Q: What does r2SCAN+rVV10 give for the reaction HfCp(NMe2)3 → C11H22HfN3* + H* (by C-H scission; HfCp(NMe2)3 = (cyclopentadienyl)tris(dimethylamido)hafnium) at a full inhibitor layer of pyridine (bound by pyridine → pyridine*; 2.5 per nm²), less one molecule per cell, on clean Ru(0001) (1.57 nm² cell)?
A: The length of the reacting C–H bond in the transition-state structure is 1.45 Å, the length of the reacting H–Ru bond in the transition-state structure is 1.68 Å and the length of the reacting C–Ru bond in the transition-state structure is 2.49 Å.